Calculated properties

With r²SCAN, we obtain for a self-localized hole in RbTmO2 (R-3m) a trapping energy of 0.49 eV, a level above valence band of 1.35 eV and a distortion energy of 0.86 eV. With r²SCAN+rVV10, we obtain for a self-localized hole in trirhenium nonaiodide (P21/m) (remark: no self-trapped carrier was found) a trapping energy of 0.00 eV. Calculations on a self-localized hole in BaSrMgSi2O7 (P21) with r²SCAN yield a trapping energy of 0.84 eV, a level above valence band of 2.20 eV and a distortion energy of 1.36 eV. With r²SCAN, we obtain for a self-trapped electron in Cd3ZnO4 (Pmn21) (remark: no self-trapped carrier was found) a trapping energy of 0.00 eV. Calculations on an excess electron self-trapped as a small polaron in K2MgH4 (I4/mmm) with r²SCAN (remark: no self-trapped carrier was found) yield a trapping energy of 0.00 eV. With r²SCAN, we obtain for a self-localized hole in BiTa7O19 (P-6c2) a trapping energy of 0.62 eV, a level above valence band of 1.83 eV, a distortion energy of 1.21 eV and a hopping barrier of 0.35 eV. Calculations on a self-localized hole in tetragonal strontium magnesium molybdenum oxide with r²SCAN yield a trapping energy of 0.55 eV, a level above valence band of 1.76 eV, a distortion energy of 1.21 eV and a hopping barrier of 0.31 eV. With r²SCAN+rVV10, we obtain for a self-trapped hole in CsTmZnTe3 (Cmcm) (remark: no self-trapped carrier was found) a trapping energy of 0.00 eV. Calculations on a self-trapped electron in Sr4Ta2O9 (P63/m) with r²SCAN yield a trapping energy of 0.85 eV, a level below conduction band of 2.17 eV and a distortion energy of 1.32 eV. With r²SCAN, we obtain for an excess electron self-trapped as a small polaron in M'-lutetium orthotantalate a trapping energy of 0.53 eV, a level below conduction band of 1.42 eV, a distortion energy of 0.89 eV and a hopping barrier of 0.19 eV. Calculations on a self-localized hole in Sb2AsS2 (C2/m) with r²SCAN+rVV10 (remark: no self-trapped carrier was found) yield a trapping energy of 0.00 eV. Calculations on a self-localized hole in CaHfTi2O7 (P-1) with r²SCAN yield a trapping energy of 0.81 eV, a level above valence band of 2.24 eV and a distortion energy of 1.43 eV. Calculations on a self-trapped hole in SrMgSi (Pnma) with r²SCAN (remark: no self-trapped carrier was found) yield a trapping energy of 0.00 eV. Calculations on a self-localized hole in silver(I) sulfite (P21/c) with r²SCAN yield a trapping energy of 0.26 eV, a level above valence band of 0.96 eV, a distortion energy of 0.70 eV and a hopping barrier of 0.20 eV. With r²SCAN+rVV10, we obtain for a self-localized hole in orthorhombic diantimony triselenide (Pnma) (remark: The perfect crystal gains by a distortion that a defect or a carrier set off in another calculation, so it is probably unstable at 0 K, and these numbers are for the undistorted form; no self-trapped carrier was found) a trapping energy of 0.00 eV. With r²SCAN, we obtain for a self-trapped electron in La5O2NS4 (C2/m) (remark: no self-trapped carrier was found) a trapping energy of 0.00 eV.